The barium–calcium complex (Ba_{Hf}–Ca_{Hf}) in monoclinic HfO2 (space group P21/c) was studied in DFT-HSE06, where its metastable transition level above valence band (-3/-4) equals 2.32 eV and its metastable transition level below conduction band (-3/-4) equals 3.37 eV.